OH-terminated α-Al2O3(0001) with 15.3 bridging OH nm⁻², loss peak (mostly the O-H stretch of hydrogen-bonded OH bonded to two Al and Hf; the lower in wavenumber of 2 such) in the infrared difference spectrum (after less before, reacting groups only, field normal to the surface, 20 cm-1 line width) of the step O-HfCl3* + H2O → O-HfCl2(OH)* + HCl (earlier: HfCl4 binds at O-H and loses Cl as HCl), 1.4 nm² cell by r2SCAN+rVV10 (remark: such values missed their lab check in r2SCAN+rVV10; the product may have lower forms) -> harmonic frequency ω 3368 cm-1
hydroxylated MgO(111), with 13.1 bridging OH per nm², band of the bend of OH bonded to three Mg (the lower in wavenumber of 2 such; 2 modes per cell) at the reacting site after the step O-H* + HfCl4 → O-HfCl3* + HCl, 0.9 nm² cell by rev-vdW-DF2 (remark: such values missed their lab check in r2SCAN+rVV10; the product may have lower forms; less sure, as it couples to atoms that were held) -> intensity-weighted band center in the harmonic approximation 685 cm-1
bare germanium (001) surface with a 2×1 reconstruction, gain peak (mostly the Si-H stretch of SiH3 bonded to Si) in the infrared difference spectrum (after less before, reacting groups only, field normal to the surface, 20 cm-1 line width) of the step Si2H6(g) → Si2H5* + H* (at neighbouring atoms of two dimers in one row (bare Ge and bare Ge)), 2.6 nm² cell by r2SCAN+rVV10 (remark: the product may have lower forms) -> harmonic frequency ω 2137 cm-1
bare monoclinic HfO2(-111), band of the umbrella of CH3 bonded to Si (3 modes per cell) at the reacting site after the step SiMe3(NMe2) → SiMe3* + NMe2*, 1.3 nm² cell by rev-vdW-DF2 (remark: such values missed their lab check in r2SCAN+rVV10; the product may have lower forms) -> intensity-weighted band center in the harmonic approximation 1231 cm-1
amorphous SiO2 with 4.1 OH per nm², band of the antisymmetric C-H stretch of CH2 bonded to C and N (2 modes per cell) at the reacting site after the step O-H* + Hf(NEtMe)4 → O-Hf(NEtMe)3* + HNEtMe, 1.5 nm² cell by r2SCAN+rVV10 (remark: such values missed their lab check in r2SCAN+rVV10; one small patch, and a learned potential made the glass; the product may have lower forms) -> intensity-weighted band center in the harmonic approximation 2963 cm-1, fundamental frequency in the Morse oscillator model 2826 cm-1, harmonic vibrational frequency upon H-to-D isotopic substitution 2196 cm-1
clean Si(001)-2×1, band of the As-H stretch of AsH2 bonded to Si (2 modes per cell) at the reacting site after the step AsH3(g) → AsH2* + H* (at the two atoms of one dimer (bare Si and bare Si)), 2.4 nm² cell by r2SCAN+rVV10 (remark: the product may have lower forms) -> intensity-weighted band center in the harmonic approximation 2138 cm-1, fundamental frequency in the Morse oscillator model 2057 cm-1, harmonic vibrational frequency upon H-to-D isotopic substitution 1522 cm-1
clean Ru(0001), band of the symmetric Ru-N stretch of NH bonded to N and two Ru (mixed with the skeletal bend at NH bonded to N and two Ru; skeletal bend at Ru bonded to N and 9 Ru; one mode per cell) at the reacting site after the step N2H4 → NHNH2* + H* (N2H4 dissociates at a bond to H), 1.0 nm² cell by r2SCAN+rVV10 (remark: such values missed their lab check in r2SCAN+rVV10; the product may have lower forms) -> harmonic frequency ω 501 cm-1, harmonic vibrational frequency upon H-to-D isotopic substitution 466 cm-1
β-Ga2O3 (space group C2/m), interstitial H, charge +1, Cs symmetry, local vibrational mode: the 3rd highest of 3, a bend or wag of H across its bond to O by RPBE at r2SCAN's lattice -> harmonic frequency ω 1347 cm-1